Computed values

Calculations on Cs2AgPbCl6 (I4/m) with optB88-vdW yield a near-Fermi-level density of states (DOS, window half-width ≈ 0.4 eV) of 0.166 states/eV per atom.
With HSE06, we obtain for HfPt9Zn2 (P4/mmm) a near-Fermi-level density of states (DOS, window half-width ≈ 0.4 eV) of 0.532 states/eV per atom.
With PBEsol, we obtain for Ga substituting for Si in Rh2CuSi (P4/mmm) (1 in 8) a near-Fermi-level density of states (DOS, window half-width ≈ 0.4 eV) of 0.549 states/eV per atom.
With r2SCAN, we obtain for Ti2CSi MAX phase a near-Fermi-level density of states (DOS, window half-width ≈ 0.4 eV) of 0.376 states/eV per atom.